Calculated properties

| compound | system | theory | remark | result |
|---|---|---|---|---|
| amorphous oxide of In and Ga in the atomic ratio 1:5 | O atom (of those within 4 Å) whose 1s level changes most at an O vacancy (charge 0) | HSE06 on r2SCAN geometries | such values missed their lab check; a learned potential made the glass; some sites include a lasting rearrangement of the glass | average magnitude of C_Q = e²qQ/h for ¹⁷O across 32 sites 5.23 MHz; lower end of the range of ¹⁷O C_Q magnitudes across 32 sites 2.99 MHz; ¹⁷O NMR quadrupolar coupling magnitude abs(C_Q), highest of 32 sites 6.73 MHz; 1σ variation over 32 sites in the unsigned ¹⁷O NMR quadrupolar coupling C_Q 0.95 MHz; mean absolute value of C_Q(O-17) over the 4 sites bonded to 2 Ga 5.32 MHz; mean absolute value of C_Q(O-17) over the 15 sites bonded to 3 Ga 5.57 MHz |
| amorphous In-Ga-Zn oxide (In:Ga:Zn = 2:1:1) | O atom (of those within 4 Å) whose 1s level changes most at an O vacancy (charge +2) | LAK on r2SCAN geometries | such values missed their lab check; a learned potential made the glass; some sites aren't minima in HSE06; some sites include a lasting rearrangement of the glass | site-averaged magnitude of C_Q for ¹⁷O coordinated to 3 In and 1 Ga (3 sites) 3.41 MHz; site-averaged ¹⁷O quadrupolar coupling magnitude abs(C_Q) over 6 sites bonded to 1 In, 1 Ga and 1 Zn 4.04 MHz |
| underdense amorphous InGaZnO4 of density 5.24 g/cm³ | O atom (of those within 4 Å) whose 1s level changes most at an O vacancy (charge 0) | LAK on r2SCAN geometries | such values missed their lab check; a learned potential made the glass; some sites aren't minima in HSE06; some sites include a lasting rearrangement of the glass | average magnitude of C_Q = e²qQ/h for ¹⁷O across 33 sites 3.82 MHz; lower end of the range of ¹⁷O C_Q magnitudes across 33 sites 1.13 MHz; ¹⁷O NMR quadrupolar coupling magnitude abs(C_Q), highest of 33 sites 5.73 MHz; 1σ variation over 33 sites in the unsigned ¹⁷O NMR quadrupolar coupling C_Q 1.38 MHz |
| a-InGaZnO (In:Ga:Zn = 3:1:1) | O atom (of those within 4 Å) whose 1s level changes most at an O vacancy (charge 0) | LAK on r2SCAN geometries | such values missed their lab check; a learned potential made the glass; some sites may ionize in a larger cell; some sites aren't minima in HSE06; some sites include a lasting rearrangement of the glass | average magnitude of C_Q = e²qQ/h for ¹⁷O across 31 sites 3.35 MHz; lower end of the range of ¹⁷O C_Q magnitudes across 31 sites 0.90 MHz; ¹⁷O NMR quadrupolar coupling magnitude abs(C_Q), highest of 31 sites 5.98 MHz; 1σ variation over 31 sites in the unsigned ¹⁷O NMR quadrupolar coupling C_Q 1.39 MHz; site-averaged magnitude of C_Q for ¹⁷O coordinated to 2 In and 1 Ga (3 sites) 4.19 MHz; site-averaged ¹⁷O quadrupolar coupling magnitude abs(C_Q) over 3 sites bonded to 2 In, 1 Ga and 1 Zn 3.02 MHz |
| a-InGaZnO (In:Ga:Zn = 2:3:1) | O atom (of those within 4 Å) whose 1s level changes most at an O vacancy (charge +2) | LAK on r2SCAN geometries | such values missed their lab check; a learned potential made the glass; some sites include a lasting rearrangement of the glass | site-averaged magnitude of C_Q for ¹⁷O coordinated to 1 In and 2 Ga (7 sites) 4.59 MHz; site-averaged ¹⁷O quadrupolar coupling magnitude abs(C_Q) over 4 sites bonded to 1 In, 2 Ga and 1 Zn 2.48 MHz |
| a-InGaZnO (In:Ga:Zn = 4:1:1) | O atom (of those within 4 Å) whose 1s level changes most at an O vacancy holding one H (charge -1; with two electrons trapped on metals) | LAK on r2SCAN geometries | such values missed their lab check; a learned potential made the glass; most sites may ionize in a larger cell; some sites aren't minima in HSE06; some sites include a lasting rearrangement of the glass; most sites are probably less stable than at charge +1 | average magnitude of C_Q = e²qQ/h for ¹⁷O across 23 sites 3.53 MHz; lower end of the range of ¹⁷O C_Q magnitudes across 23 sites 0.90 MHz; ¹⁷O NMR quadrupolar coupling magnitude abs(C_Q), highest of 23 sites 5.50 MHz; 1σ variation over 23 sites in the unsigned ¹⁷O NMR quadrupolar coupling C_Q 1.34 MHz; site-averaged magnitude of C_Q for ¹⁷O coordinated to 2 In and 1 Zn (3 sites) 3.95 MHz; mean absolute value of C_Q(O-17) over the 6 sites bonded to 3 In 4.79 MHz |
| a-InGaZnO (In:Ga:Zn = 2:1:3) | O atom (of those within 4 Å) whose 1s level changes most at an O vacancy (charge 0) | LAK on r2SCAN geometries | such values missed their lab check; a learned potential made the glass; some sites may ionize in a larger cell; some sites include a lasting rearrangement of the glass | site-averaged ¹⁷O quadrupolar coupling magnitude abs(C_Q) over 5 sites bonded to 1 In, 1 Ga and 2 Zn 2.27 MHz |
| a-InGaZnO (In:Ga:Zn = 1:3:2) | O atom (of those within 4 Å) whose 1s level changes most at an O vacancy (charge 0) | r2SCAN | such values missed their lab check; a learned potential made the glass; some sites include a lasting rearrangement of the glass | site-averaged ¹⁷O quadrupolar coupling magnitude abs(C_Q) over 4 sites bonded to 1 In, 2 Ga and 1 Zn 2.48 MHz; site-averaged ¹⁷O quadrupolar coupling magnitude abs(C_Q) over 3 sites bonded to 1 In, 1 Ga and 1 Zn 5.08 MHz |
| amorphous In-Zn oxide (In:Zn = 1:1) | O atom (of those within 4 Å) whose 1s level changes most at an O vacancy (charge +2) | HSE06 on r2SCAN geometries | such values missed their lab check; a learned potential made the glass; some sites aren't minima in HSE06; some sites include a lasting rearrangement of the glass | average magnitude of C_Q = e²qQ/h for ¹⁷O across 32 sites 3.32 MHz; lower end of the range of ¹⁷O C_Q magnitudes across 32 sites 1.48 MHz; ¹⁷O NMR quadrupolar coupling magnitude abs(C_Q), highest of 32 sites 7.28 MHz; 1σ variation over 32 sites in the unsigned ¹⁷O NMR quadrupolar coupling C_Q 1.40 MHz; site-averaged magnitude of C_Q for ¹⁷O coordinated to 2 In and 2 Zn (9 sites) 2.79 MHz; mean absolute value of C_Q(O-17) over the 4 sites bonded to 3 In 5.69 MHz |
| amorphous oxide of Ga and Zn in the atomic ratio 1:1 | hydroxyl's O at interstitial H (charge +1) | r2SCAN | such values missed their lab check; a learned potential made the glass; some sites include a lasting rearrangement of the glass | site-averaged magnitude of C_Q for ¹⁷O coordinated to 1 Ga and 2 Zn (9 sites) 4.79 MHz; mean absolute value of C_Q(O-17) over the 5 sites bonded to 3 Zn 5.70 MHz |
| amorphous In-Ga-Zn oxide (In:Ga:Zn = 3:2:1) | O atom (of those within 4 Å) whose 1s level changes most at an O vacancy holding two H (charge 0) | r2SCAN | such values missed their lab check; a learned potential made the glass; some sites include a lasting rearrangement of the glass | average magnitude of C_Q = e²qQ/h for ¹⁷O across 8 sites 3.00 MHz; lower end of the range of ¹⁷O C_Q magnitudes across 8 sites 1.06 MHz; ¹⁷O NMR quadrupolar coupling magnitude abs(C_Q), highest of 8 sites 4.75 MHz; 1σ variation over 8 sites in the unsigned ¹⁷O NMR quadrupolar coupling C_Q 1.47 MHz |
| a-InGaZnO (In:Ga:Zn = 2:1:2) | hydroxyl's O at an O vacancy holding two H (charge +2) | LAK on r2SCAN geometries | such values missed their lab check; a learned potential made the glass; some sites aren't minima in HSE06; some sites include a lasting rearrangement of the glass | average magnitude of C_Q = e²qQ/h for ¹⁷O across 7 sites 5.16 MHz; lower end of the range of ¹⁷O C_Q magnitudes across 7 sites 3.58 MHz; ¹⁷O NMR quadrupolar coupling magnitude abs(C_Q), highest of 7 sites 6.40 MHz; 1σ variation over 7 sites in the unsigned ¹⁷O NMR quadrupolar coupling C_Q 1.02 MHz |